With PBEsol, we obtain for a (10-10)-oriented trigonal K2AgVCl6 surface [No. 164] (17.8 Å film) a surface energy σ of 0.1 J/m². Calculations on a (1 1 0)-oriented cubic cesium potassium antimonide surface (9.1 Å film) with MACE-MPA-0 (machine-learned potential) yield a surface energy σ of 0.2 J/m². With PBEsol, we obtain for the (001) surface of YNiAl3 [Pnma] (10.6 Å film) a surface energy σ of 1.9 J/m². Calculations on a (1 1 0)-oriented elpasolite Rb2NaCrF6 surface (5.9 Å film) with r2SCAN yield a surface energy σ of 0.5 J/m². Calculations on the (11-20) surface of CsLaTe2 [R3m] (4.7 Å film) with r2SCAN yield a surface energy σ of 0.3 J/m². Calculations on a (0 1 0)-oriented orthorhombic V2FePt3 surface [No. 65] (11.3 Å film) with PET-OMat-S (machine-learned potential) (remark: not the ground state) yield a surface energy σ of 2.4 J/m². Calculations on the (10-10) surface of wurtzite CdTe [P63mc] (11.9 Å film) with PET-OMat-S (machine-learned potential) yield a surface energy σ of 0.2 J/m². With MACE-MPA-0 (machine-learned potential), we obtain for a (1 1 0)-oriented tetragonal HfZrGa2 surface [No. 109] (4.1 Å film) (remark: doubtful) a surface energy σ of 1.5 J/m². With vdW-DF-cx, we obtain for the (100) surface of TiIrAl2 [I-4m2] (11.7 Å film) (remark: doubtful: it includes the strain energy of another functional's geometry) a surface energy σ of 2.2 J/m². With HSE12s, we obtain for a (1 0 1)-oriented tetragonal Sc2Cu2Sn surface [No. 127] (4.7 Å film) (remark: doubtful: it includes the strain energy of another functional's geometry) a surface energy σ of 1.5 J/m². With r2SCAN, we obtain for the (10-10) surface of Mo2Zn [P-3m1] (19.1 Å film) a surface energy σ of 3.2 J/m². With MACE-MPA-0 (machine-learned potential), we obtain for a (1 0 0)-oriented tetragonal CaRhPtGa2 surface [No. 129] (8.5 Å film) a surface energy σ of 1.1 J/m². Calculations on the (11-20) surface of Sc2Zr3Zn2 [R3m] (7.2 Å film) with r2SCAN yield a surface energy σ of 1.6 J/m². Calculations on a (0 0 1)-oriented orthorhombic Hf2CrN3 surface [No. 71] (4.6 Å film) with r2SCAN yield a surface energy σ of 3.1 J/m². Calculations on a (11-20)-oriented hexagonal NbPtGe surface [No. 187] (12.9 Å film) with MS-PBEl (remark: doubtful: it includes the strain energy of another functional's geometry) yield a surface energy σ of 1.7 J/m². With r2SCAN, we obtain for a (0001)-oriented rhombohedral Fe3Ni surface [No. 166] (5.7 Å film) a surface energy σ of 2.6 J/m². Calculations on a (0 1 0)-oriented orthorhombic Cd2HgSeTe2 surface [No. 36] (3.9 Å film) with PBEsol+D3 (remark: doubtful: it includes the strain energy of another functional's geometry) yield a surface energy σ of 0.4 J/m². With PET-OMAD-S (machine-learned potential), we obtain for a (11-20)-oriented hexagonal CaLaRh4In2 surface [No. 187] (4.5 Å film) a surface energy σ of 1.1 J/m². With rMS-RPBEl, we obtain for a (1 0 0)-oriented monoclinic Zn2Cr3O8 surface [No. 12] (14.2 Å film) (remark: doubtful: it includes the strain energy of another functional's geometry) a surface energy σ of 0.3 J/m². With HSE06, we obtain for a (1 0 1)-oriented surface of tetragonal hafnium diantimonide (HfSb2) [No. 140] (6.8 Å film) (remark: doubtful: it includes the strain energy of another functional's geometry) a surface energy σ of 0.8 J/m². Calculations on the (100) surface of K2PtSb2 [Cmcm] (6.9 Å film) with r2SCAN yield a surface energy σ of 0.1 J/m². With PET-MAD-S 1.6 (machine-learned potential), we obtain for the (10-10) surface of WPt5 [R32] (6.9 Å film) a surface energy σ of 2.3 J/m². With PET-MAD-S 1.6 (machine-learned potential), we obtain for a (11-20)-oriented rhombohedral BaSrRhGe surface [No. 160] (6.5 Å film) a surface energy σ of 0.6 J/m². With HSE06, we obtain for a (0 0 1)-oriented orthorhombic TaRh2 surface [No. 62] (16.5 Å film) (remark: doubtful: it includes the strain energy of another functional's geometry) a surface energy σ of 2.5 J/m². Calculations on a (11-20)-oriented rhombohedral LaFeSi2 surface [No. 166] (3.9 Å film) with MACE-MPA-0 (machine-learned potential) yield a surface energy σ of 1.3 J/m². With PBEsol, we obtain for the (110) surface of GdAg2 [I4/mmm] (13.0 Å film) a surface energy σ of 1.0 J/m². Calculations on a (1 1 0)-oriented tetragonal WCr8 surface [No. 139] (18.2 Å film) with r²SCAN+rVV10 (remark: doubtful: it includes the strain energy of another functional's geometry) yield a surface energy σ of 3.9 J/m². Calculations on a (1 1 0)-oriented surface of orthorhombic cesium peroxide (CsO) [No. 64] (15.9 Å film) with LDA (remark: doubtful: it includes the strain energy of another functional's geometry) yield a surface energy σ of 0.3 J/m². With r²SCAN+SOC, we obtain for a (0 0 1)-oriented orthorhombic SrCaInN surface [No. 63] (9.9 Å film) (remark: doubtful: it includes the strain energy of another functional's geometry) a surface energy σ of 0.7 J/m². Calculations on a (10-10)-oriented hexagonal ZrOsAs surface [No. 189] (11.3 Å film) with HSE06 (remark: doubtful: it includes the strain energy of another functional's geometry) yield a surface energy σ of 2.3 J/m². Calculations on the (110) surface of Ga2V2O7 [C2/m] (4.9 Å film) with HISS (remark: doubtful: it includes the strain energy of another functional's geometry) yield a surface energy σ of 0.5 J/m². Calculations on a (10-10)-oriented hexagonal IrGa2 surface [No. 189] (6.1 Å film) with GAM (remark: doubtful: it includes the strain energy of another functional's geometry) yield a surface energy σ of 1.4 J/m².